First-principles data

We ran GGA-PBEsol on YbBi2O4I (P4/mmm) and found that its polycrystalline shear modulus in the Voigt-Reuss-Hill approximation is 30.84 GPa, its isotropic Young's modulus in the Voigt–Reuss–Hill (VRH) scheme is 78.34 GPa, its C$_{11}$ is 136.1 GPa, its C$_{12}$ is 78.76 GPa, its C$_{13}$ is 25.64 GPa and its C$_{33}$ is 56.72 GPa. We ran WC on SnAlFe (I4mm, #107) (same cell size and shape as FeAlGe) and found that its net spin moment is 0.26 Bohr magnetons per atom.